First-principles data

Within DFT (PBEsol), BiS6SbY2 (space group Pm, no. 6) (remark: without LO-TO splitting) is found to have a maximum zone-center phonon frequency (no LO-TO splitting) of 322 cm^-1.

cadmium carbodiimide (space group R-3m, no. 166) was studied in MN12-SX, where its computed bandgap equals 3.3 eV.

Au2CdSe2SiTe2 (space group Fmm2, no. 42) was studied in hybrid DFT (HSE06), where its computed Eg (direct) equals 0.326 eV.

CdCl6Sn (space group R-3, no. 148) was studied in DFT (PBEsol), where its G_VRH equals 14.34 GPa, its E_VRH equals 36.06 GPa, its second-order elastic constant C11 equals 38.38 GPa, its second-order elastic constant C12 equals 10.84 GPa and its second-order elastic constant C13 equals 19.50 GPa.

hexagonal GaInO3 (+0.8% biaxial strain parallel to (11-20)) was studied in DFT (r2SCAN), where its out-of-plane strain normal to (11-20) equals -0.786 %.

Within hybrid DFT (HSE06), Br5ClIn2Mg2 (space group I4/mmm, no. 139) (remark: doubtful: it includes the strain energy of another functional's geometry) is found to have a MgInCl3–MgInBr3 mixing energy (Pm-3m endmembers as reference) of 0.589 meV per atom.

Within DFT (r2SCAN), B2Co2Ta (space group I4/mmm, no. 139) (-1.5% biaxial strain parallel to (110)) is found to have a DOS within ~0.2 eV of EF of 0.468 states/eV per atom, a ΔE vs. the undeformed cell of 9.807 meV per atom and an avg. in-plane stress (+ = tension) of -11.39 GPa.

BaSrCa2Sb2O (space group I4mm) was studied in WC, where its harmonic mean of the directional hole effective masses equals 0.206 m_e.

Within DFT (r2SCAN), Cd2ZnO3 (space group Cc) (at 2.5 GPa) (remark: without LO-TO splitting) is found to have a maximum zone-center phonon frequency (no LO-TO splitting) of 536 cm^-1.

When unstrained AlN (wurtzite, P63mc) is measured, the refractive index is 2.15 (300 K, infrared). Within HSE06+BSE, w-aluminium nitride (biaxially strained by -2.25% in the (11-20) plane, cell otherwise fixed) is found to have a real part of the complex refractive index at 589 nm with excitonic effects of 2.186.

CrNi5 (space group P4/mmm) was studied in DFT (PBEsol), where its net magnetic moment μ equals 0.3 μB per atom.

Within DFT (r2SCAN), magnesium germanium diarsenide (space group I-42d, no. 122) is found to have a lowest zone-centre optic mode frequency (negative when imaginary) of 76.94 cm^-1.

Within hybrid DFT (HSE06), Cs2SbOCl5 (space group I4mm) (remark: doubtful) is found to have a harmonic mean of the directional hole effective masses of 8.602 m_e.

MoTa2W3 (space group Amm2, no. 38) was studied in DFT (r2SCAN), where its intrinsic resistivity at 300 K equals 4 μΩ cm.

MgSe2Zn (space group Pna21, no. 33) was studied in AK13, where its electron band mass equals 0.32 m_e.

Within MACE-MPA-0 (machine-learned potential), Ca2Cd3O6Zn (space group C2, no. 5) is found to have a lowest zone-centre optic mode frequency (negative when imaginary) of 60.76 cm^-1.

AlAsBiP (space group Cc, no. 9) was studied in DFT (r2SCAN) (remark: without LO-TO splitting), where its maximum zone-center phonon frequency (no LO-TO splitting) equals 416 cm^-1.

Within DFT (r2SCAN), CaO5PbZr (space group P-1, no. 2) is found to have a ΔHf of -2.6 eV atom⁻¹.

CdHg3Se6Zn2 (space group P1, no. 1) was studied in MACE-MPA-0 (machine-learned potential), where its G_VRH equals 15.40 GPa, its E_VRH equals 41.34 GPa, its highest phonon frequency at q = 0 for the cell used in the calculation equals 190.6 cm^-1, its Cd2ZnSe3–Hg2ZnSe3 mixing energy (Imm2 endmembers as reference) equals 0.228 meV per atom, its Voigt-Reuss-Hill Poisson ratio ν_VRH equals 0.343 and its polycrystalline longitudinal elastic wave velocity vl equals 3.154 km s⁻¹.

As2BaLi2Sr (space group P-3m1, no. 164) was studied in SevenNet-l3i5 (machine-learned potential), where its G_VRH equals 22.65 GPa, its E_VRH equals 56.30 GPa, its second-order elastic constant C11 equals 72.82 GPa, its second-order elastic constant C12 equals 17.47 GPa, its second-order elastic constant C13 equals 25.77 GPa and its second-order elastic constant C33 equals 48.07 GPa.

Within MACE-MPA-0 (machine-learned potential), Al6Ga3HfZr2 (space group Fmmm, no. 69) is found to have a S-wave velocity of the polycrystalline material of 3.653 km s⁻¹ and a Debye characteristic temperature from elastic data of 465.5 K.

Within r²SCAN+SOC, Mo3Nb4Ta (space group P4/mmm, no. 123) is found to have a volume of 17 Å3/atom.

Within MS-PBEl, Ca2HfP4Zr (space group P2/m, no. 10) is found to have a DOS within ~0.2 eV of EF of 0.109 states/eV per atom.

Within DFT (r2SCAN), Cd3Hg2Se3Te2 (space group Cm, no. 8) is found to have a ΔHf of -0.5 eV atom⁻¹.